Simulation summary

| compound | symmetry | theory | remark | magnetization M [μB per atom] |
|---|---|---|---|---|
| Cs2WNIBr4 | I4mm | HSE06 | - | 0.00 |
| hexagonal tantalum tungsten carbide Ta$_{2}$WC$_{3}$ | P6$_{3}$mc | PBEsol | - | 0.00 |
| MnSiAs2O6 | P21/c | r2SCAN+U | - | 0.00 |
| orthorhombic WBAs | Cmcm | r²SCAN | - | 0.00 |
| orthorhombic K$_{4}$(SO$_{4}$)Te | Pmc2$_{1}$ | HSE06 | - | 0.00 |
| tetragonal Ti$_{5}$CN$_{4}$ | I4/m | r²SCAN | - | 0.00 |
| ScZr3Si4Te4 | P4mm | r2SCAN+rVV10 | - | 0.00 |
| tetragonal intermetallic BaSc$_{4}$Ir$_{3}$Zn | P4/nmm | PBEsol | - | 0.00 |
| rhombohedral intermetallic Tb$_{2}$Tc$_{3}$Ga | R$\bar{3}$m | r²SCAN | 4f moments left out | 0.00 |
| RhGe | Pnma | r²SCAN | - | 0.00 |
| monoclinic LiCdBeGaO$_{4}$ | Pc | r²SCAN | - | 0.00 |
| La38As31Te10 | C2/m | r2SCAN+rVV10 | - | 0.00 |
| tetragonal ordered MgTe$_{0.2}$Se$_{0.8}$ | I4/mmm | r²SCAN | - | 0.00 |
| Zr3TaC4 | C2/m | r²SCAN | - | 0.00 |
| tetragonal K$_{5}$TeSe$_{2}$ | I4/m | r²SCAN | - | 0.00 |
| hexagonal strontium zinc nitride SrZn$_{2}$N$_{2}$ | P6$_{3}$/mmc | HSE06 | - | 0.00 |